With r2SCAN, we obtain for Ni2 Ru3 Sc6 (#71) a theoretical band gap of 0.00 eV.
Calculations on Ba2 Cd1 Cu2 Mg4 Zn1 (#99) with HSEsol yield a theoretical band gap of 0.00 eV.
With RS-DDH, we obtain for Pb2CdS2Se (C2) a theoretical band gap of 0.85 eV.
With HSE06, we obtain for γ-MnS (P63mc) (spins up-down-up-down) a theoretical band gap of 3.00 eV.
Calculations on Ag1 Co8 Ni1 Pt2 (#10) (+2% axial strain in the [010] direction) with BEEF-vdW yield a theoretical band gap of 0.00 eV.
With DD-RSH-CAM, we obtain for As2 Cd1 Na4 (#166) ((0001) in-plane biaxial strain of -1.2%) a theoretical band gap of 1.38 eV.
With r2SCAN, we obtain for nickeline (nickel monoarsenide) ((10-10) in-plane biaxial strain of -1.5%) a theoretical band gap of 0.00 eV. When unstrained NiAs (niccolite, P63/mmc) is measured, the band gap is 0 eV (metallic, no gap).
Calculations on Ge1 Mo1 Ru1 (#187) with HSE06 yield a theoretical band gap of 0.00 eV.
Calculations on Hf3 O8 Zr1 (#38) ((001) in-plane biaxial strain of +1%) with HSE06 yield a theoretical band gap of 5.91 eV.
With PBEsol, we obtain for anatase titanium(IV) oxide (#141) ((001) in-plane biaxial strain of +1%) a theoretical band gap of 1.98 eV. When unstrained TiO2 (anatase, I41/amd) is measured, the band gap is 3.2 eV (bulk).
With HSE06, we obtain for Nb1 W5 (#123) a theoretical band gap of 0.00 eV.
With GAM, we obtain for Ga1 Mg2 Ni1 O6 (#146) ((0001) in-plane biaxial strain of -1%) a theoretical band gap of 0.00 eV.
Calculations on Br1 Co1 La1 Nb2 O7 (#123) ((001) in-plane biaxial strain of -1.5%) with PBEsol+DMFT yield a theoretical band gap of 0.64 eV.
With DD-RSH-CAM, we obtain for rock-salt potassium bromide (#225) (+1.5% axial strain in the [111] direction) a theoretical band gap of 7.61 eV. Experimentally, unstrained KBr (rock salt, Fm-3m) has a band gap of 7.4 eV (mostly low-temperature values).
Calculations on C2H5Cl (#14) (under an applied pressure of 3 GPa) with B3PW91 yield a theoretical band gap of 7.38 eV.
Calculations on C2H4N2S2 (#14) with r2SCAN yield a theoretical band gap of 2.46 eV.
With HSE06, we obtain for Ga1 O8 Pb4 Ta1 (#65) a theoretical band gap of 2.67 eV.
Calculations on C2 Ti1 V2 (#71) with HSE06 yield a theoretical band gap of 0.00 eV.
With TPSS, we obtain for Ca3 Y1 (#123) a theoretical band gap of 0.00 eV.
Calculations on lithium orthoarsenate (#218) ((001) in-plane biaxial strain of -3%) with LAK yield a theoretical band gap of 5.22 eV.
With LDA, we obtain for Au4 S3 (#141) (in the unit cell of Cu4S3) a theoretical band gap of 0.00 eV.
Calculations on L10 NiFe (#123) ([100]–[001] shear strain: +1.12%) with HSE06 yield a theoretical band gap of 0.00 eV.
With HSE12s, we obtain for P1 Sb1 Ti2 (#194) (+2% uniaxial deformation along [11-20], cell otherwise fixed) a theoretical band gap of 0.00 eV.
Calculations on Ag1 Co3 Ni2 Sb6 (#148) with HSE06 yield a theoretical band gap of 0.00 eV.
With HSE06, we obtain for Hf1 In2 Nb3 (#1) (-3% biaxial strain parallel to (001), zero out-of-plane strain) a theoretical band gap of 0.00 eV.
With PBEsol+DMFT, we obtain for B1 Mo1 W1 (#127) a theoretical band gap of 0.00 eV.
Calculations on Hf1 Ru1 Si1 (#189) with HSE06 yield a theoretical band gap of 0.00 eV.
Calculations on Mo2 Se3 Te5 W2 (#156) ((0001) in-plane biaxial strain of -1.5%) with rev-vdW-DF2 yield a theoretical band gap of 0.64 eV.
With HSE06, we obtain for Al3 In4 P6 Sb1 (#160) a theoretical band gap of 1.17 eV.
With HSE06+D3(BJ), we obtain for As1 S3 Sb3 Te3 (#6) a theoretical band gap of 0.45 eV.
Calculations on Cr1 Mn1 V4 (#123) with MN12-SX yield a theoretical band gap of 0.00 eV.
With PBEsol, we obtain for K1 La1 O6 Ti2 (#38) (Amm2 starting geometry) a theoretical band gap of 1.82 eV.